formula	symmetry	system	method	result	measured
GaAl3As4	P-43m	-	r2SCAN	lattice thermal conductivity along a at 300 K by the Boltzmann equation in r2SCAN 48.48 W/(m K); lattice thermal conductivity along b at 300 K by the Boltzmann equation in r2SCAN 48.48 W/(m K); lattice thermal conductivity along c at 300 K by the Boltzmann equation in r2SCAN 48.48 W/(m K); free path beyond which half of the heat is carried at 300 K by the Boltzmann equation in r2SCAN 288.9 nm; mean lattice thermal conductivity with one isotope of each element at 300 K by the Boltzmann equation in r2SCAN 49.28 W/(m K); share of the heat-carrying phonons' scattering that is by four-phonon collisions at 300 K by the Boltzmann equation in r2SCAN 11.0 %	-
GdNiSb	F-43m	-	r2SCAN	density 8.66 g/cm³; energy above competing phases -41 meV/atom; cohesive energy 4.67 eV/atom	-
orthorhombic Cu2GeTe2Se	#36	-	r2SCAN	density 5.91 g/cm³; energy above competing phases 46 meV/atom; cohesive energy 3.27 eV/atom	-
orthorhombic MgHg2Te3	#44	-	r2SCAN	density 6.41 g/cm³; energy above competing phases 13 meV/atom; cohesive energy 2.05 eV/atom	-
tetragonal garnet CaGeO3	-	-	r2SCAN	bulk modulus 129 GPa	bulk modulus 124 GPa (garnet)
YIn2Sn	P4/mmm	-	PBEsol	volume 24.2 Å³/atom	-
trigonal Zr6ON	#163	-	anisotropic Eliashberg theory in r2SCAN	superconducting temperature by anisotropic Eliashberg theory in r2SCAN 0.0 K	-
monoclinic PtTe5	#10	(1 0 0) surface	r2SCAN	surface energy 0.25 J/m2	-
rhombohedral Cs3AgSe2	#167	-	PBEsol, with HSE06's band energies	weighted electron mobility, the mobility times the density-of-states mass to the power 3/2 10 cm²/(V s); electron mobility along c, where the crystal is tetragonal, trigonal or hexagonal 54 cm²/(V s)	-
orthorhombic CsZnScS3	#63	-	r2SCAN+rVV10	magnetic moment 0.00 μB/atom	-
CaCu5-type LaCu5	#191	-	r2SCAN	resistivity at 300 K of a square wire 8 nm wide in r2SCAN, with any correction for spin-orbit coupling 19.3 μΩ cm; Drude lifetime of the electrons at 300 K 8.01 fs; phonon-limited resistivity at 77 K by Ziman's formula in r2SCAN, with any correction for spin-orbit coupling 4.52 μΩ cm; plasma energy in r2SCAN 5.14 eV; rise of the phonon-limited resistivity with temperature at 300 K in r2SCAN, with any correction for spin-orbit coupling 0.348 % per K; ratio of the highest to the lowest resistivity by direction in r2SCAN, with any correction for spin-orbit coupling 2.28	-
Mo4N3	I4/mmm	(100) surface	r2SCAN	work function 3.99 eV	-
NaCl-type YP	-	-	r2SCAN+rVV10	formation energy -1.89 eV/atom	formation enthalpy -73.7 kcal/mol, or -1.6 eV/atom (NaCl type)
cubic Co2FeAl	#225	(2 1 0) surface	r2SCAN	work function 4.31 eV	-
tetragonal ZnSb2	#98	-	r2SCAN+rVV10	shear modulus 22 GPa; Young's modulus 56 GPa	-
tetragonal MnRhAl2	#139	-	r2SCAN	density 6.44 g/cm³; energy above competing phases 53 meV/atom; cohesive energy 4.66 eV/atom; states at Fermi level 0.38 per eV per atom	-